Computed values

DFT-PBEsol predicts that Sr4MgZnSb2As2 (Cm) has a calculated band gap of 0.4 eV.